4H-SiC (space group P6₃mc) with 1.56% of the C atoms replaced by Cd (7.6×10²⁰ cm⁻³) (uncharged dopants in a regular array, each on a hexagonal site next to 4 silicon atoms, r2SCAN lattice as before doping, 3m symmetry at the dopant, SOC ignored) was studied in r2SCAN (remark: not checked against measurements), where its calculated mean energy of the lowest minority-spin Cd p level in the gap (above the valence band edge) equals 1.75 eV, its calculated bottom of the lowest minority-spin Cd p level in the gap (above the valence band edge) equals 1.67 eV, its calculated top of the lowest minority-spin Cd p level in the gap (above the valence band edge) equals 1.80 eV, its filling of the lowest minority-spin Cd p level in the gap equals 100 % and its share on Cd of the lowest minority-spin Cd p level in the gap equals 27 %.